Computed values

At the HSE06-D3(BJ)//r2SCAN+rVV10 level, the reaction Si3H8(g) → Si2H5* + SiH3* (dissociative adsorption) at the two atoms of the upper terrace's last dimer (bare Si and bare Si) on Si(001)-(2×1):H surface with SB steps of the rebonded type, bare only at the reaction site (surface supercell of 4.73 nm²) (remark: r2SCAN+rVV10 missed its lab check on barriers) shows an activation energy from the adsorbed state of 0.55 eV, an energy of the transition state above the separated reactants of -0.14 eV, an energy barrier of the reverse step of 2.71 eV and an overall energy barrier (largest rise from any state to a later one) of 0.55 eV.

According to DLPNO-CCSD(T)/CBS//B3LYP-D4 plus ωB97M-V/SMD solvation, the aqueous cleavage of the Si-O bond of Si(OSiH3)(OH)2-OSiH3 (a cluster model of SiO2) by OH⁻ (3 further explicit waters, etchant at 1 mol/L, associative path) (remark: this method missed its lab check) has a largest free energy barrier at 25 °C measured from the reactants or any preceding minimum of 58.4 kJ mol⁻¹ and a log10 of the Eyring rate constant per bond (s⁻¹) at 25 °C and 1 M etchant of 2.6.

At the r²SCAN level, an In atom (bonded to 6 O; 3.83 Å from the defect) at an O vacancy holding one H (charge -1; as H on metal; the missing O was bonded to 2 In and 1 Ga; nearest metals Zn at 1.7 Å, In at 2.0 Å, In at 2.5 Å, Zn at 3.0 Å and Ga at 3.5 Å) in a-InGaZnO$_4$ model prepared by cooling at 270 K/ps (remark: such values missed their lab check, which had only other elements; a learned potential made the glass; it may ionize in a larger cell; metals trap two of the electrons, and in HSE06 such forms are almost never as stable as charge +1) shows a ¹¹⁵In C_Q of 260 MHz and a quadrupole asymmetry parameter η of 0.26.

At the rev-vdW-DF2//r2SCAN+rVV10 level, the reaction O-H* + Al(OiPr)3 → O-Al(OiPr)2* + iPrOH (first ligand exchange) on hydroxylated α-Al$_2$O$_3$ substrate, (0001) face, bridging OH site density 15.3 nm⁻² (surface supercell of 1.37 nm²) (remark: r2SCAN+rVV10 missed its lab check on barriers; other bonds change too) shows a max(E$_j$ − E$_i$) over all states i and later states j of the reaction path, including the desorbed state of 1.31 eV.

According to transition-state theory on r2SCAN+rVV10, the reaction N-H* + HfCl4 → N-HfCl3* + HCl at a full inhibitor layer of methanesulfonic acid (bound by MeSO3H + NH2* → CH3SO3* + NH3; 3.4 per nm²), less one molecule per cell, on a-Si$_3$N$_4$ surface bearing 4.3 NH$_2$ groups and 4.3 NH groups per nm² (supercell area 1.16 nm², p$_{gas}$ = 10 Pa) (remark: not checked against measurements; its edge-sharing tetrahedra may be unusually reactive; one patch of a glass that a learned potential made; the slab has a lower form; with estimated vibrations) has an E$_a$,des of the gaseous product at 250 °C (Arrhenius) of 0.39 eV, a log10 of the product desorption prefactor in s⁻¹ (250 °C) of 15.8 and a common logarithm of k$_{des}$ in s⁻¹ for the volatile product at 250 °C of 12.0.

According to r2SCAN+rVV10 on rev-vdW-DF2 geometries, an ordered monolayer of the thiol C11H24S (R-SH → RS* + H*, R = undecyl, H* on a surface anion) on bare anatase TiO2(101) (3.45 molecules per nm², 2 per cell) (remark: not checked against measurements; protons moved, so the layer isn't quite the equation's product) has a ΔE$_{rxn}$ per molecule (vs uncoated surface + gas, negative if favourable) of -1.64 eV.

At the HSE06 on r2SCAN geometries level, an O atom (bonded to 2 In and 2 Zn at 1.98 to 2.20 Å) in In-Zn-O in the amorphous phase (In:Zn at. ratio 1:3) (non-defective cell, melt-quench realization 2) (remark: such values missed their lab check; a learned potential made the glass) shows a C_Q (e²qQ/h) of ¹⁷O of 1.40 MHz.

According to rev-vdW-DF2, IrH(PF$_3$)$_4$(ads) on IrAl(110) with Al/Ir termination (remark: this method missed its lab check) has an adsorption energy ΔE$_{ads}$ (exothermic negative) of -0.58 eV and an E$_f$ (vs. Ir(s), HF(g), PH$_3$(g), H$_2$(g)) of -8.18 eV.

At the r²SCAN level, the 90° asymmetrical ($\bar{7}$ $\bar{4}$ 5)//(1 $\bar{2}$ 1) grain boundary of CuAl$_2$ (θ phase) (remark: not checked against measurements) shows a grain boundary energy of 0.44 J/m^2.

At the r2SCAN+rVV10//rev-vdW-DF2 level, the dissociation of adsorbed SiFI2 into adsorbed SiI2 and F on Si/Ti-terminated C54 TiSi2(131) (a < b < c setting) (remark: the same calculation in rev-vdW-DF2 missed its lab check; the barrier may be far too high, as the path may not begin at the reactant's lowest pose; further bonds break past the saddle) shows an activation energy (E$_a$) relative to the adsorbed reactant state of 0.58 eV.

According to LAK on r2SCAN geometries, an In atom (bonded to 5 O and 1 H; to 6 O without the defect; 1.99 Å from the defect) at an O vacancy holding one H (charge +1; as H on metal; the missing O was bonded to 4 In and 1 Zn; nearest metals Zn at 1.9 Å, In at 2.4 Å, In at 2.6 Å, In at 2.8 Å and In at 2.8 Å) in In-Zn-O in the amorphous phase (In:Zn at. ratio 5:1) (remark: such values missed their lab check, which had only other elements; a learned potential made the glass) has a ¹¹⁵In C_Q of 200 MHz.

According to DLPNO-CCSD(T)/CBS//B3LYP-D4 plus ωB97M-V/SMD solvation, the silicon nitride wet-etch step in which aqueous H$_3$O⁺ breaks the Si-N bond of the model cluster Si(NH$_2$)$_2$(OH)-N(SiH$_3$)$_2$ by acid hydrolysis (3 additional explicit water molecules, 1 M etchant, associative mechanism) (remark: this method missed its lab check) has a Gibbs free energy of association of the separated reactants into the reactant complex at 25 °C of -11.5 kJ mol⁻¹, a Gibbs energy of activation Δ‡G for TS1 measured from the isolated reactants (formation of the Si-O bond, 25 °C) of 8.5 kJ mol⁻¹, a Gibbs free energy of the first intermediate (adduct) relative to the separated reactants at 25 °C of -8.4 kJ mol⁻¹, a ΔG(TS2, 3 H transfers) vs. separated reactants at 25 °C of 21.1 kJ mol⁻¹, a free energy of intermediate 2 (an adduct) with respect to the isolated reactants at 25 °C of -65.2 kJ mol⁻¹ and a Gibbs free energy of TS3 (Si-O bond formation) relative to the separated reactants at 25 °C of -25.4 kJ mol⁻¹.

At the transition-state theory on rev-vdW-DF2//r2SCAN+rVV10 level, HfCl4 adsorbed on a full inhibitor layer of trimethoxy(phenyl)silane (bound by SiPh(OMe)3 + H* → SiC8H11O2* + CH4O; 2.5 per nm²) on a-HfO$_2$ with a surface OH coverage of 6.7 per nm² (supercell area of 1.19 nm²) (remark: not checked against measurements; one patch of a glass that a learned potential made; with estimated vibrations) shows a k$_B$ T² d ln k$_{des}$/dT for molecular desorption at 250 °C of 0.70 eV, a 150 °C rate constant for desorption as the intact molecule, as log10(k/s⁻¹) of 10.4, a 250 °C rate constant for desorption as the intact molecule, as log10(k/s⁻¹) of 12.0 and a 350 °C rate constant for desorption as the intact molecule, as log10(k/s⁻¹) of 13.1.

According to DLPNO-CCSD(T)/CBS//B3LYP-D4 plus ωB97M-V/SMD solvation, the aqueous cleavage of the B-F bond of [BF3-F]⁻ by acid hydrolysis with H3O⁺ (3 further explicit waters, etchant at 1 mol/L, direct path with no adduct) (remark: this method missed its lab check; the change with temperature is unreliable) has a log10 of the Eyring rate constant per bond (s⁻¹) at 80 °C and 1 M etchant of -5.7 and a log10 of the Eyring rate constant per bond (s⁻¹) at 160 °C and 1 M etchant of -3.5.

At the HSE06-D3(BJ)//r2SCAN+rVV10 level, the reaction SiH2Cl* + H* → SiH2* + HCl(g) (elimination from an adsorbed fragment; the group's Cl leaves with the other site's H, and its Si atom bonds to that site) at two neighbouring top atoms (C-SiH2Cl and C-H) on 4H-SiC(000$\bar{1}$) (rest of the surface covered with H) (simulation cell of area 0.98 nm²) (remark: not checked against measurements) shows a barrier height ΔE‡ of 2.88 eV and a reverse barrier from the adsorbed products of 0.32 eV.

At the PBE0-D3(BJ)//ωB97X-D3(BJ) level, the dissociation of an isolated TeO$_2$Br molecule into TeO$_2$ and Br⁻ upon capture of a free electron (remark: not checked against measurements) shows an E$_{th}$ (thermochemical, 0 K) of -2.27 eV.

At the HSE06 level, a C atom (bonded to 1 O at 1.27 Å and 2 Si at 1.88 to 1.90 Å; 2.2 Å from the defect's centre; 0.9 Å into the 4H-SiC from the interface) at a Si dangling bond (backed by three C) with added F (charge +2; at the interface) in a stack of SiO$_2$/4H-SiC(11$\bar{2}$0) (remark: one small model of the interface; includes a wider rearrangement of the stack) shows a ground-state intrinsic atomic orbital charge q$_{IAO}$ of C of -0.09 e.

At the ωB97M-V//ωB97X-D3(BJ) level, the gas-phase ion-pair formation e⁻ + Cu(CO)2 → Cu(CO)⁻ (as loosely held pieces) + CO⁺ + e⁻ (remark: not checked against measurements; a ground state's spin is unsure) shows an E$_{th}$ (thermochemical, 0 K) of 14.39 eV.

According to harmonic transition-state theory on optB88-vdW//rev-vdW-DF2, the step TiHI3* + H* → TiI3* + H2* on the Al-terminated γ-TiAl(110) surface (remark: the same calculation in rev-vdW-DF2 missed its lab check on barriers; the saddle is only one stage's, and another may be higher; a lower path, on which other bonds change too, may exist; DFT didn't follow the whole path) has a log10 k$_{fwd}$ (s⁻¹ per site, unit coverages) at 200 °C of -1.4, a log10 k$_{fwd}$ (s⁻¹ per site, unit coverages) at 300 °C of 1.2, a log10 k$_{fwd}$ (s⁻¹ per site, unit coverages) at 400 °C of 3.0 and a log10 of the reverse reaction rate per site in s⁻¹ at unit coverages and 300 °C of 6.0.

According to ωB97X-D3(BJ), the gas-phase reaction MoOF4 + HOSiH2OSiH2OH → Mo(OSiH2OSiH2OH)(OH)F4 (path: proton relay through the neighboring OH; second reactant: a molecular model of a pair of neighbouring silanols; surface modeled: silica) has a Δ‡S at 298 K and 1 bar (singlet PES, referenced to separated reactants) of -213.6 J/(mol K) and a vibrational zero-point component of Δ‡H on the singlet PES referenced to the separated reactants of 2.8 kJ mol⁻¹.

According to PBEsol, polar orthorhombic (Pca21) Hf0.5Zr0.5O2 with Al on 12.5% of the cation sites and compensating vacancies on 3.12% of the O sites (stress-free, one quasi-random Hf14Zr14Al4O62 cell, single domain, axis 1 the long one and 3 along the polarization as counted from fluorite) (remark: not checked against measurements; a more distorted form of the stress-free polar phase is lower; linear only in small strains) has an e33 piezoelectric coefficient of -2.72 C/m², an e31 piezoelectric coefficient of -1.08 C/m², an e32 piezoelectric coefficient of -1.52 C/m², an e15 piezoelectric coefficient of -0.21 C/m² and an e24 piezoelectric coefficient of 0.63 C/m².

At the r²SCAN level, Ti in the Σ5 (001) twist grain boundary of FCC Cu (A = 0.64 nm² per solute) (remark: only its sign was checked against measurements) shows a Rice-Wang ΔW$_{sep}$ per solute, no solute migration to a better surface site after cleavage (< 0 embrittling) of 0.54 eV and a work of separation with solute minus that without, per area (solute not moved to another surface site after cleavage) of 0.14 J/m^2.

According to HSE06, AlN (wurtzite), Be content 12.5% and Si content 12.5% of cation sites (unstressed, disorder represented by a single Al$_{36}$Be$_6$Si$_6$N$_{48}$ quasirandom cell) (remark: the same calculation in r2SCAN+rVV10 missed its lab check) has an electronic dielectric constant in the basal plane of 4.20 and an electronic contribution-only relative permittivity ε$_∞$,33, 3 ∥ c of 4.39.

According to r2SCAN+rVV10, one Zr atom on free-standing monolayer 1T-PtSe2 with one Se vacancy in the upper face (where it lands from above) (remark: this method missed its lab check) has a height above the mid-plane of the sheet of 1.22 angstrom.